Computed values

rhombohedral tungsten telluride (WTe₂) in No. 160, two-dimensional (2D) nanosheet, 2-layer stack / LDA (remark: doubtful) / E_vac − E_VBM: 4.8 eV
monoclinic ZrSnSSe₃ in No. 8, two-dimensional (2D) nanosheet, 2-layer stack / HSE06@PBE (remark: doubtful) / E_vac − E_VBM: 6.4 eV
altaite (lead(II) telluride), (001) surface, film thickness 6.4 Å / HSEsol / E_vac − E_VBM: 4.8 eV; vs expt.: PbTe (Fm-3m): ionisation energy 5 eV (photoemission threshold)
2H-tin(IV) sulfide, two-dimensional (2D) nanosheet, 4-layer stack / HSE06 / E_vac − E_VBM: 7.2 eV; vs expt.: SnS2 (P-3m1): ionisation energy 6.44 eV (single crystal, 300 K, slight surface contamination, possible band bending, XPS)
rhombohedral InGaSSe in No. 160, two-dimensional (2D) nanosheet, 3-layer stack / r²SCAN+D3(BJ) (remark: doubtful) / E_vac − E_VBM: 6.4 eV
rhombohedral sodium bismuth sulfide (NaBiS₂) in No. 166, (112̄0) surface, film thickness 6.0 Å / PBE+D3 / E_vac − E_VBM: 4.3 eV
YScInN3 in P3m1, (11-20) surface, 8.4 Å film / r2SCAN / E_vac − E_VBM: 3.6 eV
monoclinic ordered In₀.₅Ga₀.₅Se in No. 6, two-dimensional (2D) nanosheet, 2-layer stack / LDA (remark: doubtful) / E_vac − E_VBM: 5.8 eV
rhombohedral ordered Cd₀.₅Hg₀.₅Te (112̄0) surface in No. 160, film thickness 9.2 Å / HSE06 / E_vac − E_VBM: 5.5 eV
orthorhombic zirconium dioxide (ZrO₂) in No. 29, (100) surface, film thickness 10.5 Å / LDA / E_vac − E_VBM: 7.6 eV
orthorhombic InGaAlP₃ (010) surface in No. 44, film thickness 8.0 Å / PBE / E_vac − E_VBM: 5.4 eV
Ga2AlAs3 in Imm2, (100) surface, 6.0 Å film / HSE06@PBE / E_vac − E_VBM: 5.5 eV